Simulation summary

Ga4As2O9 in Pbam
functional: r2SCAN
shear modulus: 59 GPa
Young's modulus: 150 GPa

FeCo5Ga2 in P4/mmm
functional: r2SCAN
shear modulus: 97 GPa
Young's modulus: 248 GPa

Nd3Ni2Ge2 in Pbcm
functional: r2SCAN
shear modulus: 34 GPa
Young's modulus: 90 GPa

tetragonal Y5Mg4Ru4 in I4/mmm, tetragonal
functional: r2SCAN
shear modulus: 35 GPa
Young's modulus: 90 GPa

rhombohedral K4CdP2 in R-3m, rhombohedral
functional: r2SCAN
shear modulus: 9 GPa
Young's modulus: 22 GPa

orthorhombic Y3Ni4Ga4 in Immm, orthorhombic
functional: r2SCAN
shear modulus: 32 GPa
Young's modulus: 88 GPa

YSc3Ni4 in R-3m
functional: r2SCAN
shear modulus: 35 GPa
Young's modulus: 93 GPa

tetragonal Cu2CdSiSe4 in P-42m, tetragonal
functional: r2SCAN
shear modulus: 24 GPa
Young's modulus: 64 GPa

orthorhombic Li2Cu7Zn3 in Fmmm, orthorhombic
functional: r2SCAN
shear modulus: 44 GPa
Young's modulus: 117 GPa

rhombohedral Ca2InTaO6 in R3, rhombohedral
functional: r2SCAN
shear modulus: 72 GPa
Young's modulus: 188 GPa

monoclinic YCu2Te3 in C2/m, monoclinic
functional: r2SCAN
shear modulus: 13 GPa
Young's modulus: 35 GPa

Y5Mo2O12 in C2/m
functional: r2SCAN
shear modulus: 78 GPa
Young's modulus: 203 GPa

CoPt2Al4 in R-3m
functional: PBEsol
shear modulus: 84 GPa
Young's modulus: 217 GPa

cubic Nb3Pd in Pm-3n, cubic
functional: r2SCAN
shear modulus: 76 GPa
Young's modulus: 202 GPa

orthorhombic PtZnGe in Pnma, orthorhombic
functional: r2SCAN
shear modulus: 28 GPa
Young's modulus: 76 GPa

trigonal LuFe2ScO6 in P3, trigonal
functional: r2SCAN
shear modulus: 79 GPa
Young's modulus: 206 GPa